| Formula | Case | Method | Remark | log₁₀ of the uptake selectivity ratio, Mo(110) over hydroxylated Si₃N₄, at 400 °C | log₁₀ of the uptake selectivity ratio, Mo(110) over hydroxylated Si₃N₄, at 550 °C |
|---|---|---|---|---|---|
| bare Mo(110) versus β-Si3N4(0001) with 6.0 OH and 6.0 NH per nm² | initial uptake of MoCl5 after the inhibitor acetylacetone (enol) (100 Pa; a layer with a one-molecule gap in each cell wherever it stays), precursor at 10 Pa | transition-state theory on optB88-vdW//r2SCAN+rVV10 (no better than guessing on published processes) | r2SCAN+rVV10 missed its lab check on sticking probabilities; first steps on ideal surfaces, not a film's selectivity; the slab has a lower form; this approach missed its lab check on selectivity; uptake on Mo(110) may be too high; uptake on hydroxylated Si3N4 may be too high | 4.2 | 4.2 |